| Compound | Symmetry | Case | Theory | Remark | Defect formation enthalpy ΔH_f [eV] |
|---|---|---|---|---|---|
| TiMoN2 | P-6m2 | neutral nitrogen vacancy defect (VN), 36-atom cell, from the pure elements | PET-OMat-S (machine-learned potential) | - | 2.68 |
| BaFeNiAl9 | P-6m2 | neutral interstitial nickel (Ni_i), 24-atom cell, from the pure elements | DFT (r2SCAN) | doubtful: it includes the strain energy of another functional's geometry | 0.55 |
| MnPd | P4/mmm | neutral palladium vacancy defect (VPd), 32-atom cell, Pd-rich | DFT (PBEsol) | - | 2.41 |
| ordered W0.5Mo0.5STe | P3m1 | neutral molybdenum-on-tungsten antisite (MoW) (next to 6 Te), 36-atom cell, from the pure elements | optB88-vdW | doubtful: it includes the strain energy of another functional's geometry | -0.66 |
| beta-Sn3N4 | - | neutral nitrogen vacancy defect (VN) (site 2 of 2), 28-atom cell, N-rich | DFT (PBE) | - | 0.79 |
| NbWSi4 | Cmmm | neutral silicon vacancy defect (VSi) (next to 3 Nb, 5 Si and 2 W), 36-atom cell, from the pure elements | MACE-MPA-0 (machine-learned potential) | - | 1.98 |
| Mo3Ag | P2/m | neutral silver-on-molybdenum antisite (AgMo) (14-fold site), 24-atom cell, Mo-rich | DFT (r2SCAN) | - | -0.60 |
| phenacite-type Ge3N4 | - | neutral interstitial nitrogen (N_i), 28-atom cell, Ge-rich | DFT-LDA | - | 4.98 |
| ordered Sn0.25Ge0.25Si0.5O2 | Immm | neutral oxygen vacancy defect (VO) (next to 1 Ge, 1 Si and 1 Sn), 36-atom cell, from the pure elements | LAK | doubtful: it includes the strain energy of another functional's geometry | 4.55 |
| ordered W0.25Mo0.75SSe | P3m1 | neutral molybdenum vacancy defect (VMo) (site 3 of 3), 36-atom cell, from the pure elements | MACE-MPA-0+D3(BJ) (machine-learned potential) | - | 4.21 |
| PtSe2 | - | neutral Pt-on-Se antisite in a sheet, 36-atom cell, Se-rich | DFT-LDA | doubtful: it includes the strain energy of another functional's geometry | 3.12 |
| GaAl2P2As | P3m1 | neutral Ga-on-As antisite, 24-atom cell, from the pure elements | MACE-MPA-0+D3(BJ) (machine-learned potential) | - | 1.72 |
| ordered Mg0.8Zn0.2O | R-3m | neutral oxygen vacancy defect (VO) (site 2 of 3), 40-atom cell, from the pure elements | DFT (PBEsol) | - | 6.85 |
| A15 Mo3Al | - | neutral molybdenum vacancy defect (VMo), 32-atom cell, Mo-rich | DFT (PBEsol) | - | 3.63 |
| CsAlO2 | Fd-3m | neutral Al interstitial, 32-atom cell, from the pure elements | MACE-MPA-0 (machine-learned potential) | - | 4.62 |
| Mg2NCl | R-3m | neutral magnesium vacancy defect (VMg), 28-atom cell, from the pure elements | SevenNet-0 (machine-learned potential) | - | 4.34 |
| ordered In0.5Ga0.5P | P3m1 | neutral phosphorus vacancy defect (VP) (site 6 of 6), 36-atom cell, from the pure elements | PBE+D3 | doubtful: it includes the strain energy of another functional's geometry | 2.30 |
| AlBSb2 | R3m | neutral boron vacancy defect (VB), 28-atom cell, from the pure elements | DFT (PBE) | doubtful: it includes the strain energy of another functional's geometry | -1.22 |
| PbSnSeTe | R3m | neutral lead vacancy defect (VPb), 28-atom cell, from the pure elements | rev-vdW-DF2 | - | 1.88 |
| GeSi3C4 | P3m1 | neutral C vacancy (site 4 of 4), 32-atom cell, from the pure elements | MACE-MPA-0 (machine-learned potential) | - | 3.15 |
| In2AlGaN4 | Pm | neutral In interstitial, 32-atom cell, from the pure elements | PW91 | doubtful: it includes the strain energy of another functional's geometry | 8.76 |
| PbSnSSe | R3m | neutral interstitial selenium (Se_i), 28-atom cell, from the pure elements | DFT-LDA | doubtful: it includes the strain energy of another functional's geometry | 1.27 |
| RbMgBO3 | P6_3/mmc | neutral rubidium vacancy defect (VRb), 36-atom cell, from the pure elements | DFT-LDA | doubtful: it includes the strain energy of another functional's geometry | 3.79 |
| TaSiC2 | P6_3mc | neutral interstitial silicon (Si_i), 32-atom cell, from the pure elements | revPBE | doubtful: it includes the strain energy of another functional's geometry | 2.59 |
| ordered W0.5Mo0.5Se2 | Pmma | neutral selenium vacancy defect (VSe) (next to 2 Mo and 1 W), 24-atom cell, from the pure elements | DFT-LDA | doubtful: it includes the strain energy of another functional's geometry | 3.59 |
| Ta2W2MoN5 | P3m1 | neutral tantalum vacancy defect (VTa) (site 1 of 2), 40-atom cell, from the pure elements | BLYP | doubtful: it includes the strain energy of another functional's geometry | -0.72 |
| NbTi3O8 | Cmmm | neutral oxygen vacancy defect (VO) (site 2 of 3), 24-atom cell, from the pure elements | DFT (PBEsol) | - | 5.56 |
| In5GaSe6 | - | neutral indium vacancy defect (VIn) (site 4 of 5) in a sheet, 36-atom cell, from the pure elements | PET-OMat-S (machine-learned potential) | - | 1.78 |
| LuCu4Al8 | Immm | neutral aluminum-on-copper antisite (AlCu), 26-atom cell, from the pure elements | DFT (PBE) | - | 1.26 |
| ordered BeHf0.25Ti0.75Si | P2/m | neutral titanium vacancy defect (VTi) (site 3 of 3), 24-atom cell, from the pure elements | DFT (PBEsol) | - | 3.66 |
| ordered Ge0.3Si0.7 | R3m | neutral silicon-on-germanium antisite (SiGe) (site 3 of 3), 30-atom cell, Si-rich | SevenNet-0 (machine-learned potential) | - | -0.02 |
| Ga3AlSb4 | R3m | neutral Ga vacancy (site 1 of 3), 32-atom cell, from the pure elements | DFT-LDA | - | 1.92 |